First-principles data

Crystal & System & Theory & Remark & E(+2/0) − E$_{V}$, with E$_{V}$ of amorphous Si$_{2}$N$_{2}$O [eV] & (+2/0) charge transition level below the CBM of amorphous Si$_{2}$N$_{2}$O [eV] & Fermi energy relative to the Si VBM at which charge states +1 and 0 are equally stable [eV] & Energy from the +1/0 defect level up to the conduction band minimum of silicon [eV] & E(+1/0) − E$_{V}$, with E$_{V}$ of amorphous Si$_{2}$N$_{2}$O [eV] & (+1/0) charge transition level below the CBM of amorphous Si$_{2}$N$_{2}$O [eV] \\
\hline
an O vacancy near the interface of Si2N2O on Si(001) & 2.3 Å into the amorphous Si2N2O from interface 2, at a site bonded to 2 Si & DFT-HSE06 & one site in one model; one charge is only metastable; includes a wider rearrangement of the stack; this method missed its lab check & 1.21 & 3.80 & -0.99 & 2.11 & 0.72 & 4.29 \\